First-principles data

* titanium orthosilicate [P-6m2]: SevenNet-l3i5+D3(BJ) (machine-learned potential) energy of formation -2.85 eV per atom
* AuGaSeTe [R3m]: DFT-PBEsol energy of formation -0.17 eV per atom
* In2PSb [P3m1]: DFT (LDA) energy of formation -0.10 eV per atom
* AsSb3Se2Te4 [R3m]: DFT (LDA) (remark: doubtful: it includes the strain energy of another functional's geometry) energy of formation -0.13 eV per atom
* In3AlN2Sb2 [Pmm2]: DFT-PBEsol energy of formation 0.05 eV per atom
* NiAsP$_{4}$ [Pna2$_{1}$]: DFT-PBE energy of formation -0.03 eV per atom
* MgZnTe$_{2}$ [P3m1]: MACE-MPA-0 (machine-learned potential) energy of formation -0.69 eV per atom
* Zn$_{2}$PCl [P3m1]: PBE+D3(BJ) energy of formation -0.43 eV per atom